{"compound": "Cs2BaCd2Se4", "space_group": "C2/m", "system": "+3.6% uniaxial strain along [100]", "method": "PET-OMAD-S (machine-learned potential)", "total energy per atom referenced to zero strain [meV/atom]": 5.046, "axial stress under uniaxial loading (tensile positive) [GPa]": 1.258}
{"compound": "L12 Fe3Pt", "space_group": "Pm-3m", "system": "+2.4% biaxial strain in the (110) plane, other dimensions held", "method": "HSE06 hybrid DFT", "remark": "doubtful: the cells may be in different spin or electronic states, so their differences needn't come from the stated change", "total energy per atom referenced to zero strain [meV/atom]": -40.26, "average in-plane stress (σxx + σyy)/2 (tensile > 0) [GPa]": 3.334}
{"compound": "AcZn2VN4", "space_group": "I-42m", "system": "-2% uniaxial strain along [001]", "method": "r2SCAN meta-GGA", "total energy per atom referenced to zero strain [meV/atom]": 1.465, "axial stress under uniaxial loading (tensile positive) [GPa]": -1.833}
{"compound": "Na₂LaO₆I", "space_group": "No. 148", "system": "+2% biaxial strain in the (11-20) plane", "method": "r2SCAN meta-GGA", "total energy per atom referenced to zero strain [meV/atom]": 5.768, "average in-plane stress (σxx + σyy)/2 (tensile > 0) [GPa]": 3.215}
{"compound": "LiNbO2", "space_group": "P63/mmc", "system": "-2% biaxial strain in the (10-10) plane", "method": "SOGGA", "total energy per atom referenced to zero strain [meV/atom]": 9.842, "average in-plane stress (σxx + σyy)/2 (tensile > 0) [GPa]": -8.211}
{"compound": "2H-SnS2", "space_group": "P-3m1", "system": "+3% shear strain between [11-20] and [1-100]", "method": "vdW-DF-C09", "total energy per atom referenced to zero strain [meV/atom]": 2.900, "shear stress component [GPa]": 1.370}
{"compound": "zinc-blende AlN", "system": "+4.5% uniaxial strain along [001]", "method": "DFT (PBEsol)", "total energy per atom referenced to zero strain [meV/atom]": 12.63, "axial stress under uniaxial loading (tensile positive) [GPa]": 9.244}
{"compound": "BaSr₂ZrAl₂O₉", "space_group": "No. 164", "system": "+1% biaxial strain in the (0001) plane", "method": "PET-OMat-S (machine-learned potential)", "total energy per atom referenced to zero strain [meV/atom]": 2.083, "average in-plane stress (σxx + σyy)/2 (tensile > 0) [GPa]": 2.616}